Computed values

Task: estimate the r²SCAN+D3(BJ)-ATM result for MgSnO2 [P42mc].
Answer: energy relative to the ordered Imma structure 20.98 meV/atom